formula	symmetry	system	functional	remark	result
HgMgS₂	P4/mmm	-	PET-OMAD-S (machine-learned potential)	-	bulk modulus 77 GPa
CuS2	Pnnm	-	r2SCAN+D3(BJ)	-	density of states within about 0.2 eV of the Fermi level 0.410 states/eV per atom
Ba2PbSn3O9	P4/mmm	+3% uniaxial strain along [100]	HSE06@PBE	-	calculated smallest direct gap 3.121 eV
Nb₂CuCo	P4/mmm	[110] axis strained uniaxially by -1%	DFT-PBE	-	lattice constant a 2.763 Å; lattice constant c 7.676 Å; density 8.739 g/cm³; mean distance to the nearest neighbour 2.678 Å; shortest distance from Co to its first shell of neighbours 2.650 Å; longest distance from Co to its first shell of neighbours 2.763 Å
CdHgTe₂	R3m	[1-100] axis strained uniaxially by -0.5%	DFT-PBEsol	-	energy relative to the unstrained cell 0.111 meV/atom; uniaxial stress, positive in tension -0.184 GPa
Ni₃AgCu₂Sn₂	Pmm2	-	DFT-PBE	-	lattice constant a 4.355 Å; lattice constant b 5.721 Å; lattice constant c 4.661 Å; density 9.274 g/cm³; mean distance to the nearest neighbour 2.649 Å
Ta2HfSi6	C222	-	PET-OMAD-S (machine-learned potential)	-	formation energy -0.58 eV/atom
CeRuPO	P4/nmm	P = 10 GPa	DFT-PBE	doubtful: the run may have ended in a false, metastable or unconverged electronic or spin state	largest spin moment on one atom 0.000 μB
Mn₂AlAs₃	P-6m2	P = 3 GPa	DFT-PBEsol	-	net magnetic moment 0.91 μB/atom
CdZnO₂	P-4m2	-	DFT-PBEsol	-	lattice constant a 3.366 Å; lattice constant c 4.906 Å; density 6.268 g/cm³; mean distance to the nearest neighbour 2.036 Å; shortest distance from Cd to its first shell of neighbours 2.189 Å; longest distance from Cd to its first shell of neighbours 2.189 Å
AlIn₃As₄	P-43m	+1.5% [110]/[001] shear strain	DFT-HSE06	doubtful: the step to a band edge, which was taken from another method's bands, may not hold here	calculated band gap 0.77 eV
TiMoS4	Pm	-	DFT (LDA)	-	density of states within about 0.2 eV of the Fermi level 0.581 states/eV per atom
BaNa₂S₂	P-3m1	-	DFT-PBE	-	calculated smallest direct gap 2.954 eV
CuScF₄	R-3m	-	DFT-r2SCAN	-	lattice constant a 3.690 Å; lattice constant c 17.84 Å; density 4.370 g/cm³; mean distance to the nearest neighbour 2.128 Å
AuAg₂Cu₂In₇	P2	-	DFT (LDA)	-	density of states within about 0.4 eV of the Fermi level 0.363 states/eV per atom
AgAu₂In	F-43m	-	SevenNet-0 (machine-learned potential)	-	volume 19.1 Å³/atom
LaVMo₂	P2/m	-	DFT-PBEsol	-	formation energy 0.46 eV/atom
Al₅P₃As₂	I-4m2	-	DFT-PBE	doubtful	mean electron effective mass 0.34 m_e
Pt₂Ni₂GeSi₃	Pm	ε_biax = +0.8% in the (001) plane	DFT-PBEsol	-	density of states within about 0.2 eV of the Fermi level 0.235 states/eV per atom; energy relative to the unstrained cell 1.473 meV/atom; mean in-plane stress, positive in tension 2.161 GPa
Eu2CoAg	P4/mmm	-	DFT-PBEsol	doubtful	formation energy -0.05 eV/atom
VFeNiSi	I-4m2	P = 12 GPa	DFT-PBE	-	change in volume -5.006 %
Sc₂AlN₃	P-3m1	-	GW (G0W0@PBE)	-	calculated smallest direct gap 2.942 eV
SrZrN2	P4/nmm	at 20 GPa	revTPSS	-	volume 14.9 Å³/atom
V₉CrFe₂Ga₄	Pm	-	DFT-PBE	-	volume 13.0 Å³/atom
SnGeS₄	P2/m	-	HSE06@PBE	-	calculated smallest direct gap 1.762 eV
Pt6GeAl	P4/mmm	at 1.5 GPa	PET-OMat-S (machine-learned potential)	-	volume 15.2 Å³/atom
wolframite-type MgWO4	P2/c	-2% biaxial strain in the (010) plane	DFT-r2SCAN	-	mean electron effective mass 1.89 m_e
BaSrTiSnO₆	Pmmm	ε_biax = +1.2% in the (100) plane	DFT (LDA)	-	lattice constant a 3.965 Å; lattice constant b 5.688 Å; lattice constant c 5.712 Å; density 6.284 g/cm³; mean distance to the nearest neighbour 2.140 Å; shortest distance from Sr to its first shell of neighbours 2.802 Å
TaNb₂CN₂	C2/m	P = 12 GPa	DFT-PBE	-	density of states within about 0.4 eV of the Fermi level 0.409 states/eV per atom
AlWCo₄	F-43m	-	DFT-PBEsol	-	net magnetic moment 0.22 μB/atom
Hf₂TiN₃	C2/m	ordered C2/m structure	WC	doubtful: it includes the strain energy of another functional's geometry	formation energy -2.12 eV/atom
ZnCdTe₂	R3m	-	PBE+D3	-	calculated band gap 0.74 eV